Relaxed structures from a DFT study of WO2Cl2 adsorbed on Si-terminated tetragonal WSi2(112) precovered with 8.0 Cl per nm²

They can include metastable forms and reference structures, such as a clean host or a free molecule. Learned potentials proposed many of the starting structures, and made any amorphous part.

A slab (Cl12O2Si60W25), relaxed in rev-vdW-DF2 with the first 48 atoms held:
99
Lattice="12.8777 0 0 -3.2607 9.6582 0 0 0 27.5" pbc="T T F"
Si 3.079 3.092 6
Si 9.518 3.092 6
Si -0.154 6.311 6
Si 6.285 6.311 6
Si 3.051 9.531 6
Si 9.49 9.531 6
Si 5.51 2.3 6.67
Si 11.949 2.3 6.67
Si 2.276 5.519 6.67
Si 8.715 5.519 6.67
Si -0.957 8.739 6.67
Si 5.482 8.739 6.67
W 1.479 1.485 7.322
W 7.918 1.485 7.322
W 4.685 4.705 7.322
W 11.124 4.705 7.322
W 1.451 7.924 7.322
W 7.89 7.924 7.322
Si 3.887 0.671 7.973
Si 10.326 0.671 7.973
Si 0.654 3.89 7.973
Si 7.093 3.89 7.973
Si 3.86 7.109 7.973
Si 10.299 7.109 7.973
Si 3.085 3.098 8.643
Si 9.524 3.098 8.643
Si -0.148 6.317 8.643
Si 6.29 6.317 8.643
Si 3.057 9.537 8.643
Si 9.496 9.537 8.643
W 5.493 2.283 9.294
W 11.932 2.283 9.294
W 2.26 5.503 9.294
W 8.699 5.503 9.294
W -0.973 8.722 9.294
W 5.465 8.722 9.294
Si 1.462 1.468 9.946
Si 7.901 1.468 9.946
Si 4.668 4.688 9.946
Si 11.107 4.688 9.946
Si 1.435 7.907 9.946
Si 7.874 7.907 9.946
Si 3.893 0.676 10.616
Si 10.332 0.676 10.616
Si 0.66 3.896 10.616
Si 7.099 3.896 10.616
Si 3.866 7.115 10.616
Si 10.304 7.115 10.616
W 3.043 3.093 11.221
W 9.505 3.09 11.244
W 9.486 9.511 11.241
W -0.157 6.307 11.252
W 6.269 6.282 11.286
W 3.063 9.525 11.306
Si 11.891 2.289 11.911
Si 2.207 5.528 11.881
Si 8.723 5.474 11.928
Si 5.486 2.303 11.962
Si 5.474 8.728 12.028
Si -0.92 8.667 12.089
Si 11.106 4.691 12.491
Si 1.45 1.469 12.607
Si 4.637 4.634 12.581
Si 7.929 1.502 12.651
Si 7.886 7.923 12.702
Si 1.463 7.976 12.67
W 10.376 0.732 13.194
W 3.92 0.774 13.191
W 0.64 3.919 13.171
W 7.1 3.961 13.202
W 3.893 7.04 13.234
W 10.349 7.086 13.233
Si 6.304 6.363 13.838
Si 9.479 9.477 13.777
Si 2.951 3.115 13.94
Si 2.984 9.586 13.861
Si 9.146 2.762 14.302
Si 2.235 5.459 14.398
Si -0.524 2.078 14.539
Si -0.829 5.496 14.519
Si 8.571 5.856 14.549
O 6.065 3.353 14.939
Si 5.056 2.011 15.148
W 4.589 4.904 15.136
Si 4.509 8.399 15.211
Si -1.537 8.102 15.273
Cl 2.613 0.46 15.352
Cl 6.479 9.332 15.422
O 3.707 3.05 15.559
Cl 0.469 7.43 15.843
Cl 8.834 2.584 16.373
Cl -1.348 4.894 16.447
Cl -0.468 1.782 16.6
Cl 2.525 5.417 16.569
Cl 8.402 5.939 16.593
Cl 5.479 1.255 17.008
Cl -2.376 8.279 17.15
Cl 4.11 8.299 17.215
Cl 5.503 5.162 17.266

A slab (Cl12O2Si60W25), relaxed in rev-vdW-DF2 with the first 48 atoms held:
99
Lattice="12.8777 0 0 -3.2607 9.6582 0 0 0 27.5" pbc="T T F"
Si 3.079 3.092 6
Si 9.518 3.092 6
Si -0.154 6.311 6
Si 6.285 6.311 6
Si 3.051 9.531 6
Si 9.49 9.531 6
Si 5.51 2.3 6.67
Si 11.949 2.3 6.67
Si 2.276 5.519 6.67
Si 8.715 5.519 6.67
Si -0.957 8.739 6.67
Si 5.482 8.739 6.67
W 1.479 1.485 7.322
W 7.918 1.485 7.322
W 4.685 4.705 7.322
W 11.124 4.705 7.322
W 1.451 7.924 7.322
W 7.89 7.924 7.322
Si 3.887 0.671 7.973
Si 10.326 0.671 7.973
Si 0.654 3.89 7.973
Si 7.093 3.89 7.973
Si 3.86 7.109 7.973
Si 10.299 7.109 7.973
Si 3.085 3.098 8.643
Si 9.524 3.098 8.643
Si -0.148 6.317 8.643
Si 6.29 6.317 8.643
Si 3.057 9.537 8.643
Si 9.496 9.537 8.643
W 5.493 2.283 9.294
W 11.932 2.283 9.294
W 2.26 5.503 9.294
W 8.699 5.503 9.294
W -0.973 8.722 9.294
W 5.465 8.722 9.294
Si 1.462 1.468 9.946
Si 7.901 1.468 9.946
Si 4.668 4.688 9.946
Si 11.107 4.688 9.946
Si 1.435 7.907 9.946
Si 7.874 7.907 9.946
Si 3.893 0.676 10.616
Si 10.332 0.676 10.616
Si 0.66 3.896 10.616
Si 7.099 3.896 10.616
Si 3.866 7.115 10.616
Si 10.304 7.115 10.616
W 3.05 3.085 11.214
W -0.155 6.298 11.242
W 9.47 9.509 11.195
W 9.52 3.106 11.321
W 6.276 6.305 11.304
W 3.056 9.527 11.269
Si 2.267 5.5 11.836
Si 8.718 5.523 11.889
Si 5.503 8.764 11.887
Si 5.483 2.288 11.978
Si 11.948 2.255 12.028
Si -0.977 8.747 12.004
Si 4.63 4.641 12.585
Si 1.465 1.473 12.747
Si 11.122 4.7 12.711
Si 1.425 7.919 12.735
Si 7.884 1.504 12.781
Si 7.893 7.952 12.797
W 3.95 0.711 13.208
W 10.32 0.665 13.241
W 0.693 3.945 13.213
W 7.085 3.966 13.207
W 3.919 7.086 13.151
W 10.317 7.119 13.176
Si -0.215 6.295 13.804
Si 3.012 9.478 13.841
Si 9.556 9.574 13.766
Si 2.963 3.098 13.909
Si 9.392 3.114 13.941
Si 6.295 6.392 13.877
Si 2.218 5.665 14.348
Si 8.649 5.742 14.472
Si 5.285 8.879 14.522
O 6.014 3.352 14.945
Si 4.971 2.031 15.148
W 4.557 4.959 15.116
Cl 0.131 3.294 15.435
Si -1.857 7.854 15.447
Cl -0.314 9.487 15.409
O 3.627 3.106 15.563
Cl 10.908 0.942 15.767
Si 10.036 2.863 16.279
Cl 2.562 5.872 16.483
Cl 8.726 5.605 16.56
Cl -0.714 6.488 16.628
Cl 5.216 8.642 16.587
Cl 5.354 1.147 16.974
Cl 8.202 2.344 17.036
Cl 9.919 8.713 17
Cl 5.559 5.303 17.185
Cl 11.077 3.452 17.96

A slab (Cl12O2Si60W25), relaxed in rev-vdW-DF2 with the first 48 atoms held:
99
Lattice="12.8777 0 0 -3.2607 9.6582 0 0 0 27.5" pbc="T T F"
Si 3.079 3.092 6
Si 9.518 3.092 6
Si -0.154 6.311 6
Si 6.285 6.311 6
Si 3.051 9.531 6
Si 9.49 9.531 6
Si 5.51 2.3 6.67
Si 11.949 2.3 6.67
Si 2.276 5.519 6.67
Si 8.715 5.519 6.67
Si -0.957 8.739 6.67
Si 5.482 8.739 6.67
W 1.479 1.485 7.322
W 7.918 1.485 7.322
W 4.685 4.705 7.322
W 11.124 4.705 7.322
W 1.451 7.924 7.322
W 7.89 7.924 7.322
Si 3.887 0.671 7.973
Si 10.326 0.671 7.973
Si 0.654 3.89 7.973
Si 7.093 3.89 7.973
Si 3.86 7.109 7.973
Si 10.299 7.109 7.973
Si 3.085 3.098 8.643
Si 9.524 3.098 8.643
Si -0.148 6.317 8.643
Si 6.29 6.317 8.643
Si 3.057 9.537 8.643
Si 9.496 9.537 8.643
W 5.493 2.283 9.294
W 11.932 2.283 9.294
W 2.26 5.503 9.294
W 8.699 5.503 9.294
W -0.973 8.722 9.294
W 5.465 8.722 9.294
Si 1.462 1.468 9.946
Si 7.901 1.468 9.946
Si 4.668 4.688 9.946
Si 11.107 4.688 9.946
Si 1.435 7.907 9.946
Si 7.874 7.907 9.946
Si 3.893 0.676 10.616
Si 10.332 0.676 10.616
Si 0.66 3.896 10.616
Si 7.099 3.896 10.616
Si 3.866 7.115 10.616
Si 10.304 7.115 10.616
W 3.087 3.084 11.232
W 3.031 9.507 11.237
W 9.495 3.098 11.331
W -0.168 6.311 11.264
W 6.299 6.306 11.252
W 9.472 9.521 11.296
Si 2.304 5.465 11.911
Si 8.667 5.553 11.914
Si 5.471 8.704 11.851
Si 5.448 2.275 12.028
Si 11.929 2.28 11.986
Si -0.929 8.711 12.013
Si 7.833 1.423 12.59
Si 1.499 1.524 12.566
Si 4.739 4.696 12.565
Si 11.128 4.755 12.573
Si 1.448 7.946 12.675
Si 7.856 7.907 12.739
W 3.894 7.102 13.133
W 10.227 0.687 13.167
W 0.672 3.949 13.16
W 7.197 3.895 13.232
W 3.906 0.75 13.291
W 10.325 7.109 13.258
Si -0.141 6.327 13.844
Si -2.901 9.479 13.794
Si 9.613 3.099 13.908
Si 3.063 9.361 13.98
Si 5.894 5.928 14.287
Si 5.483 8.645 14.345
Si 2.301 2.576 14.521
Si 8.707 5.643 14.515
Si 2.145 5.876 14.518
Si -1.06 3.502 14.807
O 6.597 2.799 14.926
W 8.135 1.339 15.119
Cl 11.686 0.563 15.152
Si 5.255 1.795 15.235
Cl 0.055 9.17 15.486
O 6.286 0.419 15.61
Si -1.753 7.731 15.591
Cl 5.566 5.612 16.328
Cl 1.711 2.147 16.463
Cl 5.722 8.992 16.49
Cl 8.752 5.598 16.585
Cl 2.295 5.67 16.572
Cl 11.616 3.355 16.848
Cl -0.733 6.423 16.85
Cl 4.764 2.364 17.149
Cl -2.776 8.705 17.139
Cl 8.562 2.35 17.17

A slab (Cl12O2Si60W25), relaxed in rev-vdW-DF2 with the first 48 atoms held:
99
Lattice="12.8777 0 0 -3.2607 9.6582 0 0 0 27.5" pbc="T T F"
Si 3.079 3.092 6
Si 9.518 3.092 6
Si -0.154 6.311 6
Si 6.285 6.311 6
Si 3.051 9.531 6
Si 9.49 9.531 6
Si 5.51 2.3 6.67
Si 11.949 2.3 6.67
Si 2.276 5.519 6.67
Si 8.715 5.519 6.67
Si -0.957 8.739 6.67
Si 5.482 8.739 6.67
W 1.479 1.485 7.322
W 7.918 1.485 7.322
W 4.685 4.705 7.322
W 11.124 4.705 7.322
W 1.451 7.924 7.322
W 7.89 7.924 7.322
Si 3.887 0.671 7.973
Si 10.326 0.671 7.973
Si 0.654 3.89 7.973
Si 7.093 3.89 7.973
Si 3.86 7.109 7.973
Si 10.299 7.109 7.973
Si 3.085 3.098 8.643
Si 9.524 3.098 8.643
Si -0.148 6.317 8.643
Si 6.29 6.317 8.643
Si 3.057 9.537 8.643
Si 9.496 9.537 8.643
W 5.493 2.283 9.294
W 11.932 2.283 9.294
W 2.26 5.503 9.294
W 8.699 5.503 9.294
W -0.973 8.722 9.294
W 5.465 8.722 9.294
Si 1.462 1.468 9.946
Si 7.901 1.468 9.946
Si 4.668 4.688 9.946
Si 11.107 4.688 9.946
Si 1.435 7.907 9.946
Si 7.874 7.907 9.946
Si 3.893 0.676 10.616
Si 10.332 0.676 10.616
Si 0.66 3.896 10.616
Si 7.099 3.896 10.616
Si 3.866 7.115 10.616
Si 10.304 7.115 10.616
W 3.067 3.082 11.218
W -0.152 6.309 11.245
W 9.514 3.102 11.269
W 6.271 6.314 11.255
W 3.045 9.515 11.259
W 9.5 9.532 11.25
Si 11.901 2.319 11.894
Si 2.33 5.458 11.883
Si 8.726 5.483 11.917
Si -0.947 8.709 11.912
Si 5.473 8.737 11.889
Si 5.471 2.336 12.025
Si 11.141 4.729 12.584
Si 7.875 1.489 12.683
Si 7.857 7.915 12.738
Si 1.405 8.019 12.672
Si 1.441 1.465 12.762
Si 4.646 4.657 12.844
W 10.361 0.708 13.143
W 0.645 3.898 13.147
W 3.883 0.721 13.211
W 7.173 3.949 13.209
W 10.333 7.136 13.164
W 3.905 7.154 13.209
Si 6.233 6.339 13.805
Si 9.435 9.454 13.843
Si 2.982 3.164 13.86
Si 3.053 9.586 13.85
Si 1.564 6.109 14.076
Si 9.233 2.754 14.251
Si -0.649 2.13 14.491
Si -0.762 5.87 14.515
Si 8.555 5.884 14.517
Si -1.022 8.919 14.524
Si 5.451 8.984 14.517
Si 4.589 1.559 15.462
Cl 6.145 3.237 15.461
Cl 3.095 6.454 15.623
Cl 9.288 2.78 16.348
Cl -0.353 1.943 16.536
Cl -0.893 5.428 16.542
Cl 8.341 6.109 16.577
Cl 5.545 8.714 16.576
Cl -1.196 8.837 16.593
Cl 5.573 0.307 16.841
Cl 3.271 2.539 16.782
O 1.648 4.279 18.788
Cl 4.645 5.524 18.772
Cl 1.425 7.477 19.16
W 2.521 5.546 19.535
O 2.524 5.217 21.211

A slab (Cl12O2Si60W25), relaxed in rev-vdW-DF2 with the first 48 atoms held:
99
Lattice="12.8777 0 0 -3.2607 9.6582 0 0 0 27.5" pbc="T T F"
Si 3.079 3.092 6
Si 9.518 3.092 6
Si -0.154 6.311 6
Si 6.285 6.311 6
Si 3.051 9.531 6
Si 9.49 9.531 6
Si 5.51 2.3 6.67
Si 11.949 2.3 6.67
Si 2.276 5.519 6.67
Si 8.715 5.519 6.67
Si -0.957 8.739 6.67
Si 5.482 8.739 6.67
W 1.479 1.485 7.322
W 7.918 1.485 7.322
W 4.685 4.705 7.322
W 11.124 4.705 7.322
W 1.451 7.924 7.322
W 7.89 7.924 7.322
Si 3.887 0.671 7.973
Si 10.326 0.671 7.973
Si 0.654 3.89 7.973
Si 7.093 3.89 7.973
Si 3.86 7.109 7.973
Si 10.299 7.109 7.973
Si 3.085 3.098 8.643
Si 9.524 3.098 8.643
Si -0.148 6.317 8.643
Si 6.29 6.317 8.643
Si 3.057 9.537 8.643
Si 9.496 9.537 8.643
W 5.493 2.283 9.294
W 11.932 2.283 9.294
W 2.26 5.503 9.294
W 8.699 5.503 9.294
W -0.973 8.722 9.294
W 5.465 8.722 9.294
Si 1.462 1.468 9.946
Si 7.901 1.468 9.946
Si 4.668 4.688 9.946
Si 11.107 4.688 9.946
Si 1.435 7.907 9.946
Si 7.874 7.907 9.946
Si 3.893 0.676 10.616
Si 10.332 0.676 10.616
Si 0.66 3.896 10.616
Si 7.099 3.896 10.616
Si 3.866 7.115 10.616
Si 10.304 7.115 10.616
W 3.064 3.076 11.226
W 9.507 3.103 11.239
W -0.157 6.322 11.227
W 9.483 9.514 11.249
W 6.28 6.296 11.345
W 3.051 9.519 11.278
Si 2.284 5.524 11.838
Si 11.885 2.334 11.925
Si 5.48 2.313 11.976
Si 8.738 5.453 11.981
Si -0.961 8.713 12.029
Si 5.464 8.751 12.007
Si 4.639 4.636 12.614
Si 11.167 4.71 12.6
Si 7.938 7.915 12.584
Si 1.479 1.463 12.654
Si 7.951 1.536 12.651
Si 1.416 7.912 12.776
W 0.69 3.914 13.091
W 3.909 0.729 13.228
W 10.379 0.714 13.173
W 3.883 7.025 13.18
W 10.318 7.109 13.214
W 7.113 3.972 13.274
Si 6.266 0.26 13.784
Si -0.19 6.254 13.792
Si 9.514 9.463 13.822
Si 6.284 6.405 13.945
Si 2.907 3.087 13.981
Si 2.17 5.532 14.343
Si -0.359 2.076 14.497
Si 9.116 2.508 14.584
Si 8.869 5.479 14.637
Si 6.69 8.645 14.82
O 5.948 3.381 15.011
W 4.505 4.931 15.149
Si 4.92 2.051 15.239
Cl 3.666 8.478 15.256
Cl -0.285 9.443 15.412
Cl 10.512 4.008 15.54
Si -1.809 7.763 15.492
O 3.567 3.082 15.647
Cl 8.334 1.978 16.444
Cl 2.421 5.734 16.481
Cl -0.047 2.192 16.556
Cl 8.352 5.84 16.621
Cl -0.715 6.479 16.775
Cl 6.614 8.67 16.873
Cl 9.935 8.7 16.961
Cl 5.295 1.205 17.08
Cl 5.357 5.454 17.251

A slab (Cl10Si60W24), relaxed in rev-vdW-DF2 with the first 48 atoms held:
94
Lattice="12.8777 0 0 -3.2607 9.6582 0 0 0 27.5" pbc="T T F"
Si 3.079 3.092 6
Si 9.518 3.092 6
Si -0.154 6.311 6
Si 6.285 6.311 6
Si 3.051 9.531 6
Si 9.49 9.531 6
Si 5.51 2.3 6.67
Si 11.949 2.3 6.67
Si 2.276 5.519 6.67
Si 8.715 5.519 6.67
Si -0.957 8.739 6.67
Si 5.482 8.739 6.67
W 1.479 1.485 7.322
W 7.918 1.485 7.322
W 4.685 4.705 7.322
W 11.124 4.705 7.322
W 1.451 7.924 7.322
W 7.89 7.924 7.322
Si 3.887 0.671 7.973
Si 10.326 0.671 7.973
Si 0.654 3.89 7.973
Si 7.093 3.89 7.973
Si 3.86 7.109 7.973
Si 10.299 7.109 7.973
Si 3.085 3.098 8.643
Si 9.524 3.098 8.643
Si -0.148 6.317 8.643
Si 6.29 6.317 8.643
Si 3.057 9.537 8.643
Si 9.496 9.537 8.643
W 5.493 2.283 9.294
W 11.932 2.283 9.294
W 2.26 5.503 9.294
W 8.699 5.503 9.294
W -0.973 8.722 9.294
W 5.465 8.722 9.294
Si 1.462 1.468 9.946
Si 7.901 1.468 9.946
Si 4.668 4.688 9.946
Si 11.107 4.688 9.946
Si 1.435 7.907 9.946
Si 7.874 7.907 9.946
Si 3.893 0.676 10.616
Si 10.332 0.676 10.616
Si 0.66 3.896 10.616
Si 7.099 3.896 10.616
Si 3.866 7.115 10.616
Si 10.304 7.115 10.616
W 3.079 3.088 11.249
W 9.513 3.099 11.231
W -0.162 6.314 11.215
W 6.288 6.316 11.287
W 3.058 9.523 11.311
W 9.476 9.518 11.253
Si 5.494 2.308 11.895
Si 11.88 2.337 11.92
Si 2.277 5.545 11.857
Si 8.743 5.463 11.969
Si -0.97 8.709 12.025
Si 5.465 8.732 11.988
Si 7.97 1.516 12.601
Si 11.172 4.713 12.624
Si 7.922 7.885 12.609
Si 1.445 1.46 12.691
Si 4.669 4.691 12.69
Si 1.405 7.921 12.79
W 0.7 3.916 13.134
W 3.867 0.739 13.188
W 10.358 0.713 13.184
W 7.128 3.93 13.188
W 3.868 7.055 13.181
W 10.32 7.104 13.238
Si 6.187 0.332 13.841
Si 3.033 3.069 13.818
Si -0.147 6.284 13.785
Si 9.501 9.446 13.828
Si 6.214 6.286 13.913
Si 2.262 5.492 14.34
Si -0.471 2.062 14.487
Si 8.996 2.491 14.604
Si 5.333 2.759 14.59
Si 8.777 5.453 14.648
Si 6.605 8.558 14.746
Cl 3.613 8.523 15.28
Cl -0.225 9.56 15.447
Si -1.695 7.783 15.491
Cl 10.39 4.034 15.623
Cl 8.22 1.885 16.466
Cl -0.176 2.114 16.553
Cl 4.941 2.768 16.643
Cl 7.982 5.687 16.591
Cl -0.46 6.528 16.71
Cl 6.56 8.576 16.808
Cl 9.985 8.538 17.01
